Calculated properties

formula & space group & method & calculated energy gap Eg of the crystal forming the junction (spin-orbit interaction included) [eV] \\
\hline
Be₂InGa₃Sn₂As₈ & P-4 & HSE06 with spin-orbit coupling, on the junction's k-mesh & 1.07 \\